According to DFT-r2SCAN, NaVF$_3$ (space group R3c) has a magnetization M of 0.00 μ_B/atom.

At the r2SCAN+U level, Cs$_2$CaFeZr$_2$F$_{14}$ (space group Amm2) (remark: the magnetic order is undecided) shows a magnetization M of 0.00 μ_B/atom.